Computed values

compound & space group & theory & polycrystalline transverse sound velocity [km/s] & elastic Debye temperature θD [K] \\
\hline
orthorhombic intermetallic Y3Cu3PdGa4 & #44 & PET-MAD-S 1.6 (machine-learned potential) & 2.518 & 318.7 \\